Simulation summary

## low-density amorphous InGaZnO4 (5.53 g/cm³), Ga atom (neighbours O at 1.86, 1.89 and 1.92 Å; H at 1.54 Å; nearest metal Ga at 2.75 Å; 1.54 Å from the defect) at an O vacancy holding one H (charge -1; as H on metal; the missing O was bonded to 3 In and 1 Ga; nearest metals Ga at 1.9 Å, In at 2.6 Å, In at 2.7 Å, In at 3.1 Å and Ga at 3.2 Å)
LAK on r2SCAN geometries results
remark: such values missed their lab check; a learned potential made the glass; metals trap two of the electrons, and in HSE06 such forms are almost never as stable as charge +1; includes a lasting rearrangement of the glass
NQCC C_Q for Ga-71: -33.6 MHz
electric field gradient asymmetry parameter: 0.42